Nb3AsP2 (Cc); optB88-vdW; cell volume per atom 16.9 Å^3/atom